First-principles data

compound	symmetry	theory	result
Zr4Ag3Au	P4mm	r2SCAN	absorption of a small sphere in water (400 to 700 nm) 12 μm²/μm³; absorption of a small sphere in water (700 to 1350 nm) 4.2 μm²/μm³
La3NbO4S3	Pna2_1	r²SCAN shifted to the HSE06 gap	refractive index at 589 nm (along a) 2.52; refractive index at 589 nm (along b) 2.47; refractive index at 589 nm (along c) 2.50